{"formula": "GaN covered by a-Al₀.₉Ga₀.₁O₀.₉₁N₀.₃₉", "xc": "r2SCAN with hybrid band edges", "remark": "a learned potential made the glass; this method failed a lab check: barrier for electrons", "ΔEc (Al₀.₉Ga₀.₁O₀.₉₁N₀.₃₉ relative to GaN) [eV]": 1.869}
{"formula": "NiGe(101)/YOF(0001)", "xc": "r2SCAN+rVV10 with HSE06 band edges", "remark": "this method failed a lab check: a barrier's change between two metals on one substrate", "Schottky barrier Φn [eV]": 3.47, "Schottky barrier Φp [eV]": 3.19}
{"formula": "P-421c Pd4S(001) on Fm-3m CaS(100)", "xc": "r2SCAN+rVV10 with HSE06 band edges", "remark": "this method failed a lab check: a barrier's change between two metals on one substrate", "Schottky barrier Φn [eV]": 1.52, "Schottky barrier Φp [eV]": 1.88}
{"formula": "VCoSi on BeTe(001)", "xc": "r2SCAN with HSE06 band edges", "remark": "this method failed its lab check", "Schottky barrier Φn [eV]": 2.21, "Schottky barrier Φp [eV]": 0.19}